1. MgSnGe2O7 (C2), on the lattice of CdSnGe2O7: HSE06@PBE computed energy gap 4.0 eV
2. MgZnO$_{2}$ (P3m1): GW (G0W0 from PBE) computed energy gap 3.4 eV; vs observed: Mg0.5Zn0.5O (alloy): band gap = 4.5 eV (film)